DFT results

According to r²SCAN on r²SCAN+rVV10 geometries, intact adsorbed SiF4 on amorphous Al2O3 with 7.2 OH groups/nm² (coverage 0.90 per nm²) (remark: one small patch, and a learned potential made the glass; the surface is metastable, as it has a lower form; a bond of the surface opens) has a ΔVL on adsorption with respect to the adsorbate-free substrate of 0.40 eV. At the r²SCAN on r²SCAN+rVV10 geometries level, intact adsorbed GaMe3 on α-cristobalite SiO2(101) with 2.4 OSiMe3 and 2.4 OH per nm² (coverage 0.61 per nm²) (remark: one of several forms of this termination) shows a ΔVL on adsorption with respect to the adsorbate-free substrate of 0.23 eV. At the r²SCAN on r²SCAN+rVV10 geometries level, the adsorbed product of the step N-H* + Si(nPr)(OMe)3 → N-Si(nPr)(OMe)2* + MeOH on β-Si3N4(0001) termination carrying 6.0 NH2 + 6.0 NH per nm² (coverage 0.67 per nm²) (remark: the product may have lower forms) shows a ΔVL on adsorption with respect to the adsorbate-free substrate of 0.14 eV. According to r²SCAN on r²SCAN+rVV10 geometries, intact adsorbed Co(CO)3(NO) on bare Si(100), with buckled dimers (p(2×2)) (coverage 0.85 per nm²) has a ΔVL on adsorption with respect to the adsorbate-free substrate of 0.11 eV. According to r²SCAN on r²SCAN+rVV10 geometries, intact adsorbed hexafluoroacetylacetone (enol) on amorphous HfO2 with 6.7 OH per nm² (coverage 0.84 per nm²) (remark: one small patch, and a learned potential made the glass; at best metastable, as a reacted form is lower; a bond of the surface opens) has a ΔVL on adsorption with respect to the adsorbate-free substrate of 0.19 eV.